compound & space group & case & theory & result \\
\hline
Al4N2AsSb & Pmm2 & - & r2SCAN meta-GGA & lattice constant b 7.315 Å; lattice constant c 5.393 Å \\
TaCo5 & Cmmm & spins alternating (100) planes & DFT (PBEsol) & lattice constant b 10.59 Å; density 11.93 g/cm³; mean distance to the nearest neighbour 2.428 Å \\